Formula	Space group	Case	Functional	Density of states N(E) averaged over approximately E_F ± 0.4 eV [states/eV per atom]
tetragonal Pd2YLa	P4/mmm, #123	Ni replacing Pd, 1 in 16	hybrid DFT (HSE06)	0.628